Simulation summary

Compound  Symmetry  Theory  Result
Sc2ZrO5  P-1  DFT-r2SCAN  electronic permittivity 4.53; lowest optical vibration at Γ 119 cm⁻¹; highest vibration at Γ, with the longitudinal shift 752 cm⁻¹; mean frequency of the polar vibrations 244 cm⁻¹
Rb2LiGaF6  R-3m  DFT-r2SCAN  electronic permittivity 2.14; lowest optical vibration at Γ 59 cm⁻¹; highest vibration at Γ, with the longitudinal shift 554 cm⁻¹
Pb2(BO3)F  P63/m  DFT-r2SCAN  electronic permittivity 3.95; lowest optical vibration at Γ 24 cm⁻¹; highest vibration at Γ, with the longitudinal shift 1344 cm⁻¹
Sn2SeI2  R-3m  DFT-r2SCAN  electronic permittivity 10.43
LiMgF3  Pnma  DFT-r2SCAN  electronic permittivity 1.97; lowest optical vibration -36 cm⁻¹; highest vibration at Γ, with the longitudinal shift 652 cm⁻¹
LiZrPdTl  F-43m  DFT-r2SCAN  electronic permittivity 21.22
NaSrSb  Pnma  DFT-r2SCAN  electronic permittivity 7.88
KAs4O6Br  P6/mmm  DFT-r2SCAN  electronic permittivity 3.75
CsPdTlP2  Cmcm  DFT-r2SCAN  electronic permittivity 14.38
TlBrO3  R3m  DFT-r2SCAN  electronic permittivity 3.64; lowest optical vibration at Γ 54 cm⁻¹; highest vibration at Γ, with the longitudinal shift 815 cm⁻¹; mean frequency of the polar vibrations 58 cm⁻¹
VRuAs  F-43m  DFT-r2SCAN  electronic permittivity 25.45; lowest optical vibration 217 cm⁻¹; highest vibration at Γ, with the longitudinal shift 337 cm⁻¹; largest principal refractive index 5.04; mean Born charge of Ru -7.61 e
BaGeTeO6  P312  DFT-r2SCAN  electronic permittivity 3.24; lowest optical vibration at Γ 93 cm⁻¹; highest vibration at Γ, with the longitudinal shift 734 cm⁻¹; mean frequency of the polar vibrations 141 cm⁻¹
BaBe2(PO4)2  C2/c  DFT-r2SCAN  electronic permittivity 2.63; lowest optical vibration at Γ 72 cm⁻¹; highest vibration at Γ, with the longitudinal shift 1231 cm⁻¹
NaAuS2  C2/m  DFT-r2SCAN  electronic permittivity 7.03
NbO2(ClO2)  P21  DFT-r2SCAN  electronic permittivity 4.14
Ba2B3S6Br  P-1  DFT-HSE06  electronic permittivity 3.73; lowest optical vibration at Γ 40 cm⁻¹; highest vibration at Γ, with the longitudinal shift 975 cm⁻¹
LaTaON2  Pmc21  DFT-r2SCAN  electronic permittivity 8.50; lowest optical vibration 66 cm⁻¹; highest vibration at Γ, with the longitudinal shift 952 cm⁻¹; largest principal refractive index 3.12; largest principal Born charge of Ta 9.32 e
PdSeS  Cc  DFT-r2SCAN  electronic permittivity 19.32; lowest optical vibration at Γ 107 cm⁻¹; highest vibration at Γ, with the longitudinal shift 331 cm⁻¹; polar coupling factor 1/ε∞ − 1/ε0 0.0041
TaO2I  Cmcm  DFT-r2SCAN  electronic permittivity 6.16
K4ZnP2  R-3m  DFT-r2SCAN  electronic permittivity 4.24
Tm3ScTe6  C2/m  DFT-r2SCAN  electronic permittivity 9.38; lowest optical vibration 51 cm⁻¹; highest vibration at Γ, with the longitudinal shift 215 cm⁻¹; largest principal refractive index 3.10; largest principal Born charge of Sc 6.67 e
LaCuOS  P4/nmm  DFT-r2SCAN  electronic permittivity 6.70
cooperite (PtS)  -  DFT-r2SCAN  electronic permittivity 12.83; lowest optical vibration at Γ 109 cm⁻¹; highest vibration at Γ, with the longitudinal shift 474 cm⁻¹
NaMgPO4  P21/c  DFT-r2SCAN  electronic permittivity 2.20